Simulation summary

Q: What does DFT-r2SCAN give for the (001) surface plane of MgHgO2 in No. 15 (8.0 Å thin film)?
A: The specific surface energy is 0.42 J/m².

Q: What does DFT-PBEsol give for UGeTe in I4/mmm?
A: The a-axis lattice constant is 4.072 Å, the c-axis lattice parameter is 16.86 Å, the volumetric mass density is 10.42 g/cm3, the mean nearest-neighbour distance is 2.947 Å and the minimum distance between any two atoms is 2.879 Å.
In the lab, UGeTe (I4/mmm) shows a = 4.11, c = 17.599 Å (UGeTe type, X-ray powder diffraction) and a density of 9.81 g/cm³ (tetragonal, X-ray density).

Task: estimate the r²SCAN+SOC result for Ta3WC3 in No. 160.
Answer: near-Fermi-level density of states (DOS, window half-width ≈ 0.2 eV) 0.427 states/eV per atom

Task: estimate the EV93 result for Ag-site Te (TeAg) (5-fold site) in Ag6GeSO8 in No. 141 (on 1 of 12 sublattice sites).
Answer: calculated electronic gap between occupied and empty levels 0.080 eV

Q: What does DFT-r2SCAN give for Pd-site Au (AuPd) in B2 PdAl (on 1 of 16 sublattice sites)?
A: The near-Fermi-level density of states (DOS, window half-width ≈ 0.4 eV) is 0.313 states/eV per atom.

Task: estimate the DFT-PBEsol result for the (110) surface plane of TiFeCoGa in No. 216 (6.1 Å thin film).
Answer: near-Fermi-level density of states (DOS, window half-width ≈ 0.2 eV) 1.065 states/eV per atom, spin polarisation of the electronic states near the Fermi level -33.24 % and largest local magnetic moment (spin contribution) 1.510 μ_B

Q: What does BEEF-vdW give for O-site P (PO) (1-fold site) in zinc selenite (ZnSeO3) in No. 62 (dopant: P, 4.17%)?
A: The net spin magnetisation per cell is 1 μ_B and the largest local magnetic moment (spin contribution) is 0.350 μ_B.

Task: estimate the AM05 result for a neutral vacant Li site (VLi) in K2Li2PbO4 in No. 12 (periodic cell with 27 atoms).
Answer: net spin magnetisation per cell 1 μ_B and largest local magnetic moment (spin contribution) 0.529 μ_B